DFT results

formula; symmetry; system; theory; remark; result
gaseous Si(NH2)(OMe)2⁺; -; singlet, cation of: amidodimethoxosilicon; ωB97X-D3(BJ); -; "Si-N distance 1.640 Å; Si-O distance (center to ligand) 1.561 Å; smallest N-Si-O angle 117 degrees; largest N-Si-O angle 123 degrees; O-Si-O angle 120 degrees"
RuSi; Pm-3m; -; r²SCAN; -; bulk modulus (uniform strain with no internal relaxation) 280 GPa
gas-phase dissociation GeMe3F → GeMe3 + F; -; -; PBE0-D3(BJ)//ωB97X-D3(BJ); not checked against measurements; bond dissociation energy at 0 K 5.60 eV
gaseous ZrCpF⁺; -; cation of: (cyclopentadienyl)fluorozirconium; ωB97M-V//ωB97X-D3(BJ); -; ground-state spin multiplicity 2
cubic intermetallic WAl₁₂; Im-3; -; RPBE//rev-vdW-DF2; -; formation energy -0.07 eV/atom
the gas-phase reaction ScEt3 → ScHEt2 + C2H4; -; -; transition-state theory on PBE0-D3(BJ); "not checked against measurements; the saddle lies below the separated products"; "log10 of the high-pressure rate constant in s⁻¹ (200 °C) 3.0; log10 of the high-pressure rate constant in s⁻¹ (300 °C) 4.7; log10 of the high-pressure rate constant in s⁻¹ (400 °C) 5.9"
gas-phase ion-pair formation e⁻ + Rh(acac)(chd) → Rh(chd)⁺ + acac⁻ + e⁻; -; acac: acetylacetonato, chd: 1,3-cyclohexadiene; ωB97M-V//ωB97X-D3(BJ); not checked against measurements; thermochemical threshold energy at 0 K 7.51 eV
a regular Si-Si bond near the interface of SiO2 on Si(001); -; 0.2 Å into the amorphous SiO2 from interface 2, total charge 0, reaction: Si-Si + HCl → Si-Cl + H-Si; r²SCAN; "one path at one site in one model; an end point may not be fully relaxed; the path dips below its end; not checked against measurements"; reaction energy (final less initial state) 1.78 eV